Computed values

- 3R-tantalum disulfide, atomically thin sheet, 1 layer: rev-vdW-DF2 DOS within ~0.2 eV of EF 0.791 states/eV per atom
- TiSi [Cmmm]: GGA-PBEsol DOS within ~0.2 eV of EF 0.542 states/eV per atom, Fermi-surface average of vF 4.386 10⁵ m/s
- orthorhombic ordered Zr₀.₅Ti₀.₅Si [Pmn2₁], (100)-oriented surface, 3.7 Å film: GGA-PBE DOS within ~0.2 eV of EF 0.732 states/eV per atom
- orthorhombic PdNiSi₂ [Pmn2₁], (010)-oriented surface, 10.7 Å film: WC DOS within ~0.2 eV of EF 0.323 states/eV per atom
- HfGe2 [Cmcm], (001) surface, 3.7 Å film: r²SCAN DOS within ~0.2 eV of EF 0.716 states/eV per atom
- rhombohedral antimony [R-3m], (0001)-oriented surface, 11.1 Å film: DFT-LDA (remark: doubtful) DOS within ~0.2 eV of EF 0.070 states/eV per atom
- FeB [Pnma], (001) surface, 9.9 Å film: r²SCAN DOS within ~0.2 eV of EF 0.510 states/eV per atom, spin polarization near EF -40.34 %, largest atomic spin magnetic moment 2.506 μ_B
- Pt₂Rh, thin (0001)-oriented layer, about 14 Å thick ({111} on the underlying cubic axes), with Ni for the outermost Pt: GGA-PBE (remark: doubtful) DOS within ~0.2 eV of EF 1.944 states/eV per atom, largest atomic spin magnetic moment 0.872 μ_B